zirconium (Zr) in Ibam, No. 72 by r²SCAN → plasma frequency 3.09 eV, rms Fermi velocity 2.84 ×10⁵ m/s, resistivity times mean free path 15.5 ×10⁻¹⁶ Ω m², lowest plasma frequency 2.60 eV, highest plasma frequency 3.45 eV, resistivity times mean free path along best axis 13.2 ×10⁻¹⁶ Ω m²
SnSc$_6$Ge$_2$Se$_3$ in C2/m, No. 12 by r²SCAN → plasma frequency 2.26 eV, rms Fermi velocity 4.62 ×10⁵ m/s, resistivity times mean free path 48.6 ×10⁻¹⁶ Ω m², lowest plasma frequency 2.02 eV, highest plasma frequency 2.56 eV, resistivity times mean free path along best axis 42.0 ×10⁻¹⁶ Ω m²
Ta$_2$S in P4/nmm, No. 129 by r2SCAN+rVV10 → plasma frequency 3.46 eV, rms Fermi velocity 3.52 ×10⁵ m/s, resistivity times mean free path 17.5 ×10⁻¹⁶ Ω m², lowest plasma frequency 2.63 eV, highest plasma frequency 3.81 eV, resistivity times mean free path along best axis 14.4 ×10⁻¹⁶ Ω m²
Mg$_2$ScBa in P4/mmm, No. 123 by r²SCAN → plasma frequency 3.39 eV, rms Fermi velocity 4.04 ×10⁵ m/s, resistivity times mean free path 18.3 ×10⁻¹⁶ Ω m², lowest plasma frequency 2.84 eV, highest plasma frequency 3.64 eV, resistivity times mean free path along best axis 16.4 ×10⁻¹⁶ Ω m²
Pt$_4$B$_3$ in C2/c, No. 15 by r²SCAN → plasma frequency 4.63 eV, rms Fermi velocity 6.49 ×10⁵ m/s, resistivity times mean free path 15.9 ×10⁻¹⁶ Ω m², lowest plasma frequency 3.25 eV, highest plasma frequency 5.28 eV, resistivity times mean free path along best axis 13.0 ×10⁻¹⁶ Ω m²
YCo2Ga in Pmma by r²SCAN → plasma frequency 2.60 eV, rms Fermi velocity 2.66 ×10⁵ m/s, resistivity times mean free path 20.8 ×10⁻¹⁶ Ω m², lowest plasma frequency 1.31 eV, highest plasma frequency 3.17 eV, resistivity times mean free path along best axis 13.9 ×10⁻¹⁶ Ω m²
NiNbS$_2$ in P2$_1$/c, No. 14 by r2SCAN+rVV10 → plasma frequency 0.94 eV, rms Fermi velocity 2.12 ×10⁵ m/s, resistivity times mean free path 128 ×10⁻¹⁶ Ω m², lowest plasma frequency 0.36 eV, highest plasma frequency 1.43 eV, resistivity times mean free path along best axis 58.6 ×10⁻¹⁶ Ω m²
Rh$_4$LaSr in F$\bar{4}$3m, No. 216 by r²SCAN → plasma frequency 4.24 eV, rms Fermi velocity 4.35 ×10⁵ m/s, resistivity times mean free path 12.9 ×10⁻¹⁶ Ω m²
Ti2Pd2In in P4/mbm by r²SCAN → plasma frequency 3.64 eV, rms Fermi velocity 3.43 ×10⁵ m/s, resistivity times mean free path 13.9 ×10⁻¹⁶ Ω m², lowest plasma frequency 2.62 eV, highest plasma frequency 5.11 eV, resistivity times mean free path along best axis 8.23 ×10⁻¹⁶ Ω m²
ScZrRuAg in P4mm by r²SCAN → plasma frequency 4.41 eV, rms Fermi velocity 3.98 ×10⁵ m/s, resistivity times mean free path 11.0 ×10⁻¹⁶ Ω m², lowest plasma frequency 4.32 eV, highest plasma frequency 4.57 eV, resistivity times mean free path along best axis 11.0 ×10⁻¹⁶ Ω m²
Sn$_2$Mg$_5$ in Cmcm, No. 63 by r²SCAN → plasma frequency 4.26 eV, rms Fermi velocity 6.90 ×10⁵ m/s, resistivity times mean free path 19.8 ×10⁻¹⁶ Ω m², lowest plasma frequency 2.56 eV, highest plasma frequency 5.00 eV, resistivity times mean free path along best axis 14.9 ×10⁻¹⁶ Ω m²
Au4GeP10 in R3m by r²SCAN → plasma frequency 1.96 eV, rms Fermi velocity 5.65 ×10⁵ m/s, resistivity times mean free path 74.8 ×10⁻¹⁶ Ω m², lowest plasma frequency 1.83 eV, highest plasma frequency 2.02 eV, resistivity times mean free path along best axis 70.5 ×10⁻¹⁶ Ω m²
Ba$_5$Ge$_3$ in P4/ncc, No. 130 by r²SCAN → plasma frequency 0.74 eV, rms Fermi velocity 2.36 ×10⁵ m/s, resistivity times mean free path 218 ×10⁻¹⁶ Ω m², lowest plasma frequency 0.62 eV, highest plasma frequency 0.80 eV, resistivity times mean free path along best axis 194 ×10⁻¹⁶ Ω m²
Sn$_4$NiCoY$_2$ in Pm, No. 6 by r²SCAN → plasma frequency 1.78 eV, rms Fermi velocity 3.16 ×10⁵ m/s, resistivity times mean free path 55.7 ×10⁻¹⁶ Ω m², lowest plasma frequency 1.30 eV, highest plasma frequency 2.06 eV, resistivity times mean free path along best axis 46.3 ×10⁻¹⁶ Ω m²
GaV$_2$ in Cmcm, No. 63 by r²SCAN → plasma frequency 3.11 eV, rms Fermi velocity 2.79 ×10⁵ m/s, resistivity times mean free path 15.2 ×10⁻¹⁶ Ω m², lowest plasma frequency 2.32 eV, highest plasma frequency 3.86 eV, resistivity times mean free path along best axis 10.1 ×10⁻¹⁶ Ω m²
Ga$_5$RuZr in P4/mmm, No. 123 by r²SCAN → plasma frequency 5.33 eV, rms Fermi velocity 7.42 ×10⁵ m/s, resistivity times mean free path 13.5 ×10⁻¹⁶ Ω m², lowest plasma frequency 4.87 eV, highest plasma frequency 5.55 eV, resistivity times mean free path along best axis 12.2 ×10⁻¹⁶ Ω m²
Hg$_3$Li$_8$ in R$\bar{3}$m, No. 166 by r²SCAN → plasma frequency 5.66 eV, rms Fermi velocity 7.70 ×10⁵ m/s, resistivity times mean free path 12.7 ×10⁻¹⁶ Ω m², lowest plasma frequency 5.17 eV, highest plasma frequency 5.89 eV, resistivity times mean free path along best axis 11.5 ×10⁻¹⁶ Ω m²
BiCoLa$_4$Sb in Cmcm, No. 63 by r2SCAN+rVV10 → plasma frequency 2.41 eV, rms Fermi velocity 3.14 ×10⁵ m/s, resistivity times mean free path 29.8 ×10⁻¹⁶ Ω m², lowest plasma frequency 2.37 eV, highest plasma frequency 2.47 eV, resistivity times mean free path along best axis 26.8 ×10⁻¹⁶ Ω m²
Ru$_6$CaP$_4$ in P$\bar{6}$m2, No. 187 by r²SCAN → plasma frequency 3.27 eV, rms Fermi velocity 3.82 ×10⁵ m/s, resistivity times mean free path 18.7 ×10⁻¹⁶ Ω m², lowest plasma frequency 2.76 eV, highest plasma frequency 4.11 eV, resistivity times mean free path along best axis 11.4 ×10⁻¹⁶ Ω m²
ZrIn3 in I4/mmm by r²SCAN → plasma frequency 4.12 eV, rms Fermi velocity 7.19 ×10⁵ m/s, resistivity times mean free path 22.5 ×10⁻¹⁶ Ω m², lowest plasma frequency 2.95 eV, highest plasma frequency 4.60 eV, resistivity times mean free path along best axis 18.4 ×10⁻¹⁶ Ω m²
Bi$_2$SnPd$_8$ in Immm, No. 71 by r²SCAN → plasma frequency 4.78 eV, rms Fermi velocity 6.41 ×10⁵ m/s, resistivity times mean free path 15.0 ×10⁻¹⁶ Ω m², lowest plasma frequency 3.72 eV, highest plasma frequency 6.13 eV, resistivity times mean free path along best axis 10.2 ×10⁻¹⁶ Ω m²
Bi2Cu2ScO4Se2 in I4/mmm by r2SCAN+rVV10 → plasma frequency 1.88 eV, rms Fermi velocity 3.45 ×10⁵ m/s, resistivity times mean free path 49.0 ×10⁻¹⁶ Ω m², lowest plasma frequency 0.47 eV, highest plasma frequency 2.28 eV, resistivity times mean free path along best axis 33.4 ×10⁻¹⁶ Ω m²
Fe$_{10}$V$_2$Y in Immm, No. 71 by r²SCAN → plasma frequency 3.01 eV, rms Fermi velocity 3.06 ×10⁵ m/s, resistivity times mean free path 19.8 ×10⁻¹⁶ Ω m², lowest plasma frequency 2.64 eV, highest plasma frequency 3.35 eV, resistivity times mean free path along best axis 16.5 ×10⁻¹⁶ Ω m²
Pd8Cu2Te in C2/m by r²SCAN → plasma frequency 3.61 eV, rms Fermi velocity 3.93 ×10⁵ m/s, resistivity times mean free path 16.2 ×10⁻¹⁶ Ω m², lowest plasma frequency 3.20 eV, highest plasma frequency 3.91 eV, resistivity times mean free path along best axis 14.6 ×10⁻¹⁶ Ω m²
Cr$_4$Mo$_3$W in Pmmm, No. 47 by r²SCAN → plasma frequency 6.17 eV, rms Fermi velocity 6.61 ×10⁵ m/s, resistivity times mean free path 9.04 ×10⁻¹⁶ Ω m², lowest plasma frequency 6.07 eV, highest plasma frequency 6.27 eV, resistivity times mean free path along best axis 8.74 ×10⁻¹⁶ Ω m²
Al$_2$GaPdSc$_3$Ge$_2$ in Amm2, No. 38 by r²SCAN → plasma frequency 3.00 eV, rms Fermi velocity 3.90 ×10⁵ m/s, resistivity times mean free path 22.5 ×10⁻¹⁶ Ω m², lowest plasma frequency 2.58 eV, highest plasma frequency 3.23 eV, resistivity times mean free path along best axis 19.5 ×10⁻¹⁶ Ω m²
TaY$_3$B$_7$ in Cmcm, No. 63 by r²SCAN → plasma frequency 2.37 eV, rms Fermi velocity 2.91 ×10⁵ m/s, resistivity times mean free path 29.0 ×10⁻¹⁶ Ω m², lowest plasma frequency 1.73 eV, highest plasma frequency 3.10 eV, resistivity times mean free path along best axis 17.8 ×10⁻¹⁶ Ω m²
Mn$_5$Si$_3$ in I4/mcm, No. 140 by r²SCAN → plasma frequency 2.18 eV, rms Fermi velocity 2.21 ×10⁵ m/s, resistivity times mean free path 24.1 ×10⁻¹⁶ Ω m², lowest plasma frequency 2.17 eV, highest plasma frequency 2.20 eV, resistivity times mean free path along best axis 21.7 ×10⁻¹⁶ Ω m²
Co$_5$MnTi$_4$ in P4/mmm, No. 123 by r²SCAN → plasma frequency 3.31 eV, rms Fermi velocity 3.46 ×10⁵ m/s, resistivity times mean free path 16.5 ×10⁻¹⁶ Ω m², lowest plasma frequency 2.88 eV, highest plasma frequency 3.51 eV, resistivity times mean free path along best axis 14.9 ×10⁻¹⁶ Ω m²
BiZr$_3$Te in P2$_1$/m, No. 11 by r2SCAN+rVV10 → plasma frequency 2.54 eV, rms Fermi velocity 3.23 ×10⁵ m/s, resistivity times mean free path 26.4 ×10⁻¹⁶ Ω m², lowest plasma frequency 2.37 eV, highest plasma frequency 2.84 eV, resistivity times mean free path along best axis 22.4 ×10⁻¹⁶ Ω m²
WNb$_2$Sc$_3$C$_6$ in C2/m, No. 12 by r²SCAN → plasma frequency 4.31 eV, rms Fermi velocity 6.43 ×10⁵ m/s, resistivity times mean free path 17.2 ×10⁻¹⁶ Ω m², lowest plasma frequency 4.21 eV, highest plasma frequency 4.42 eV, resistivity times mean free path along best axis 16.3 ×10⁻¹⁶ Ω m²
CuCoSb$_2$ in P$\bar{3}$m1, No. 164 by r²SCAN → plasma frequency 5.33 eV, rms Fermi velocity 5.46 ×10⁵ m/s, resistivity times mean free path 10.3 ×10⁻¹⁶ Ω m², lowest plasma frequency 4.16 eV, highest plasma frequency 5.82 eV, resistivity times mean free path along best axis 8.78 ×10⁻¹⁶ Ω m²